{"formula": "MgZnC", "sg": "F-43m, cubic", "case": "superlattice with 1/1 periodicity", "xc": "DFT-PBEsol", "birefringence Δn (ne − no)": 0.000}
{"formula": "Nb2CrIr", "sg": "P4/mmm", "xc": "MACE-MPA-0 (machine-learned potential)", "c44 [GPa]": 50.60, "max. Γ phonon freq. (computed cell) [cm-1]": 263.2, "isotropic Poisson ratio (VRH)": 0.403, "aggregate compressional wave velocity VP [km s⁻¹]": 5.114, "transverse sound velocity vt of the polycrystalline aggregate [km s⁻¹]": 2.065, "Debye temperature derived from elastic moduli [K]": 278.6}
{"formula": "WSTe", "case": "two-dimensional (2D) nanosheet, bilayer, 0° twist, S atop Te", "xc": "r²SCAN+D3(BJ)", "remark": "doubtful", "ionization energy [eV]": 3.09}
{"formula": "LaRhBN", "sg": "P4/nmm", "xc": "PET-OMAD-S (machine-learned potential)", "V/N [Å³ per atom]": 13.8}